First-principles data

NbO6Pb2Ru (P4/mcc) by LDA (remark: doubtful: it includes the strain energy of another functional's geometry) -> formation energy -1.87 eV atom⁻¹
AlB3N2P2 (P-6m2) by rev-vdW-DF2 -> formation energy -0.13 eV atom⁻¹
GeHfO8SiZr (I-4) by GGA-PBEsol -> formation energy -2.91 eV atom⁻¹
Cd2N2Zn (I4/mmm) by GGA-PBE (remark: doubtful: it includes the strain energy of another functional's geometry) -> formation energy 0.48 eV atom⁻¹
half-Heusler niobium iron antimonide by GGA-PBEsol -> formation energy -0.42 eV atom⁻¹
AlAsInN (Pmm2) by PET-MAD-S 1.6 (machine-learned potential) (remark: doubtful: it relaxed to a cell whose proportions differ from the given one's by over 8%) -> formation energy -0.38 eV atom⁻¹
Mn5Nb5Si6 (P31m) by GGA-PBEsol (remark: doubtful: it includes the strain energy of another functional's geometry) -> formation energy -0.45 eV atom⁻¹
C2Ge2Si3Ta (P3m1) by r²SCAN (remark: doubtful: it includes the strain energy of another functional's geometry) -> formation energy 0.25 eV atom⁻¹
GaB2N2P (Cm) by PW91 (remark: doubtful: it includes the strain energy of another functional's geometry) -> formation energy -0.45 eV atom⁻¹
In2N7Sc5 (R-3m) by WC -> formation energy -1.65 eV atom⁻¹
PtSe4Sn (P-3m1) by r2SCAN+D3(BJ) -> formation energy -0.43 eV atom⁻¹
BST50 (I4mm) by GGA-PBE -> formation energy -3.12 eV atom⁻¹
O5SnW (Pm) by RPBE (remark: doubtful: it includes the strain energy of another functional's geometry) -> formation energy -1.61 eV atom⁻¹
Mg2Nb2Ni2O9 (P-3c1) by PBE+U -> formation energy -2.60 eV atom⁻¹
N4NbTi3 (P4/mmm) by WC (remark: doubtful: it includes the strain energy of another functional's geometry) -> formation energy -1.71 eV atom⁻¹
AgCuIn2 (P3m1) by MACE-MPA-0 (machine-learned potential) -> formation energy 0.13 eV atom⁻¹